| Compound | Symmetry | Theory | Remark | Formation energy per atom [eV per atom] |
|---|---|---|---|---|
| monoclinic ordered CaGa1.5Al0.5 | Cm, no. 8 | MACE-MPA-0 (machine-learned potential) | - | -0.5 |
| orthorhombic Ga2NP | Pmc2_1, no. 26 | PBEsol | - | -0.3 |
| Hf3TiN4 | Pmm2 | WC | doubtful: it includes the strain energy of another functional's geometry | -1.8 |
| tetragonal Hf3RuZn2 | P4/mmm, no. 123 | PET-OMAD-S (machine-learned potential) | - | -0.4 |